[hybrid DFT (HSE06)] PbTi2SnO6 (No. 38) (remark: doubtful): electron effective mass m* = 1.27 m₀